First-principles data

crystal	symmetry	system	theory	RPA adsorption energy of CO [eV]
HfN5Ti4	I4/m, no. 87	(0 0 1)-oriented surface, sites: 1	RPA, on RPBE's structures	-0.41
CaNi2Si2	I4/mmm	(001) surface	RPA, on RPBE's structures	-1.05
C3Mo2Ti2	C2/m, no. 12	(3 1 -1)-oriented surface	RPA, on RPBE's structures	-1.55
TbThNi2	Amm2	(001) surface	RPA, on RPBE's structures	-1.86
hexagonal GePd2	P-62m, no. 189	(10-11)-oriented surface	RPA, on RPBE's structures	-0.96
B2 AlPd	-	(1 1 0)-oriented surface	RPA, on RPBE's structures	-0.09
BRh3Sm	Pm-3m, no. 221	(0 0 1)-oriented surface, sites: 2	RPA, on RPBE's structures	-2.01
Ru7Ta	P-6m2, no. 187	(0001)-oriented surface	RPA, on RPBE's structures	-1.67
HfN2Ti	R-3m, no. 166	(10-14)-oriented surface, sites: 1	RPA, on RPBE's structures	-0.53
ZrNi5B2	Immm	(103) surface	RPA, on RPBE's structures	-1.50
Rh7Sb6Y4	Im-3m, no. 229	(1 1 0)-oriented surface	RPA, on RPBE's structures	-1.79
ScSiV	P4/nmm, no. 129	(0 0 1)-oriented surface	RPA, on RPBE's structures	-1.30
N4Ti6Zn	Cmcm, no. 63	(0 0 1)-oriented surface	RPA, on RPBE's structures	-1.96
Ga3SiY3	Imm2, no. 44	(0 0 1)-oriented surface, sites: 2	RPA, on RPBE's structures	-1.03
AlCa2Rh3	R-3m, no. 166	(10-11)-oriented surface	RPA, on RPBE's structures	-1.84
Ag8Al4Th	I4/mmm, no. 139	(1 1 0)-oriented surface	RPA, on RPBE's structures	-0.20
MoRu2	Cmcm, no. 63	(3 1 1)-oriented surface, sites: 2	RPA, on RPBE's structures	-1.98
Au3Pd2Y3	P-62m, no. 189	(0001)-oriented surface	RPA, on RPBE's structures	-1.79
Nb4ZnGaC2	P-6m2	(0001) surface	RPA, on RPBE's structures	-2.19
HfIr2Ni	P4/mmm, no. 123	(1 1 1)-oriented surface	RPA, on RPBE's structures	-1.80
AlC3Nb4	P6_3/mmc, no. 194	(0001)-oriented surface	RPA, on RPBE's structures	-1.85
L12 Ni3Sn	Pm-3m, no. 221	(1 1 1)-oriented surface	RPA, on RPBE's structures	-1.46
AgSn2Te3	Immm	(103) surface, sites: 1	the study of adsorption in the RPA (on RPBE's orbitals and r2SCAN+rVV10's structures)	0.07
BeTe2Zn	I-42d, no. 122	(1 1 0)-oriented surface, sites: 1	the study of adsorption in the RPA (on RPBE's orbitals and r2SCAN+rVV10's structures)	-0.40